Calculated properties

formula	space group	method	result
MnCu₂GeTe₂S₂	C2, monoclinic	r²SCAN	C11 93.5 GPa; C12 50.8 GPa; C13 40.7 GPa; C22 82.3 GPa; C23 54.0 GPa; C33 95.1 GPa
PdRh₂Hf₃	P4/mmm, tetragonal	r²SCAN	plasma energy ħω_p 5.61 eV; root-mean-square Fermi velocity 5.18 ×10⁵ m/s; electrical resistivity times electron MFP 8.53 ×10⁻¹⁶ Ω m²; minimum plasma frequency 4.10 eV; largest principal plasma frequency 6.23 eV; resistivity–mean free path product along the best axis 7.05 ×10⁻¹⁶ Ω m²
VNb₂TaN	P4/mmm, tetragonal	r²SCAN	minimum V–N interatomic distance 1.86 angstrom; minimum Nb–N interatomic distance 2.22 angstrom; minimum Ta–Nb interatomic distance 2.90 angstrom
AlB	R3m, rhombohedral	r²SCAN	volume 11.1 Å^3/atom
cyclooctasulfur monoxide	Pca2₁, orthorhombic	r2SCAN+SOC	magnitude of the valence-band spin splitting 0.00 meV; spin-splitting energy ΔE (CB) 0.00 meV
Zn₅Au₃Sr₂	Ibam, orthorhombic	r²SCAN	volume 20.9 Å^3/atom
Al₂Ag	P3̄m1, trigonal	r²SCAN	volume 16.4 Å^3/atom
C₁₁H₁₅BO₃	P1̄, triclinic	r2SCAN+SOC	magnitude of the valence-band spin splitting 0.00 meV; linear spin-splitting coefficient for holes 0.00 eV Å; spin-splitting energy ΔE (CB) 0.00 meV; coefficient α of the linear-in-k spin splitting in the conduction band 0.00 eV Å
Pu₂ZnCuO₈	Cmmm, orthorhombic	r2SCAN shifted to the HSE06 gap	computed absorption onset energy minus bandgap 0.11 eV; direct-transition absorption onset at α = 10 × 10⁴ cm⁻¹ 2.62 eV; direct absorption coefficient at 589 nm 0.00 per μm; limiting efficiency of a 0.5-micrometre-thick solar cell based on the direct absorption spectrum 15.1 %
Al₄Nb₂Sc	I4/mmm, tetragonal	r²SCAN	ε″ (interband, 3 eV) 12; ε″ (interband, 5 eV) 11
C₁₅H₉F₅N₂O₂	P1̄, triclinic	r2SCAN+rVV10 shifted to the HSE06 gap	index of refraction at 25° to the b-axis for a wavelength of 589 nm 1.50; n (λ = 589 nm, E at 33° to a) 1.90; refractive index at 589 nm at 26° to the c axis 1.98
OsK₄O₄	I4/m, tetragonal	r²SCAN	computed E_gap 1.07 eV
RhLiRb₂F₆	R3̄m, rhombohedral	r²SCAN	Rb 4p orbital occupancy per atom 6.0; centre of gravity of the occupied Rb 4p states with respect to the top of the valence band -9.07 eV; Rh 4d orbital occupancy per atom 7.1; centre of gravity of the occupied Rh 4d states with respect to the top of the valence band -1.89 eV; F 2p orbital occupancy per atom 5.7; centre of gravity of the occupied F 2p states with respect to the top of the valence band -3.98 eV
AuS₂Br	C222₁, orthorhombic	r2SCAN+rVV10	electron effective mass along [100] 0.39 m0; effective electron mass in the c direction 0.81 m0; electron mass parallel to the b-axis 0.82 m0
Sn₂Ba₂As₂P	C2/m, monoclinic	r2SCAN+rVV10	resistivity–mean free path product along the worst axis 192 ×10⁻¹⁶ Ω m²
RuTl₃Br₂F₆	C2/m, monoclinic	r²SCAN	Br 4p orbital occupancy per atom 5.3; barycentre of the filled part of the Br 4p band referenced to the Fermi energy -1.63 eV; F 2p orbital occupancy per atom 5.5; barycentre of the filled part of the F 2p band referenced to the Fermi energy -4.97 eV